With DFT (r2SCAN), we obtain for In-substituted 4H-SiC (P63mc, dopant concentration 3.8×10²⁰ cm⁻³, 0.781% of C positions) (ordered neutral h-site dopants, 4 Si neighbors, undoped-host lattice (r2SCAN), site sym. 3m, w/o SOC) (remark: not checked against measurements; another form is close in energy, and other methods may prefer it) a calculated second-lowest minority-spin in-gap impurity band, mean energy above the VBM of 1.62 eV, a calculated energy of the bottom of the second-lowest minority-spin in-gap impurity band above the valence-band maximum of 1.43 eV, a calculated top of the second-lowest minority-spin impurity band in the gap above the valence band edge of 1.85 eV, an occupation fraction of the 2nd-lowest minority-spin gap-state band of 50 %, a localisation on In of the second-lowest minority-spin in-gap impurity band of 32 % and a contribution of the neighbors of In to the second-lowest minority-spin impurity band in the gap of 26 %.

Calculations on 4H-SiC:Tl (P63mc, [Tl] = 3.0×10²¹ cm⁻³, 6.25% of Si sites) (ordered neutral h-site dopants, 4 C neighbors, undoped-host lattice (r2SCAN), site sym. 3m, w/o SOC) with LAK on r2SCAN geometries (remark: not checked against measurements; another form is close in energy, and other methods may prefer it; its carriers are neither clearly free nor bound; the valence band edge is ill-defined) yield a calculated second-lowest minority-spin in-gap impurity band, mean energy above the VBM of 0.67 eV, a calculated energy of the bottom of the second-lowest minority-spin in-gap impurity band above the valence-band maximum of 0.05 eV, a calculated top of the second-lowest minority-spin impurity band in the gap above the valence band edge of 1.07 eV, an occupation fraction of the 2nd-lowest minority-spin gap-state band of 37 %, a localisation on Tl of the second-lowest minority-spin in-gap impurity band of 22 % and a contribution of the neighbors of Tl to the second-lowest minority-spin impurity band in the gap of 55 %.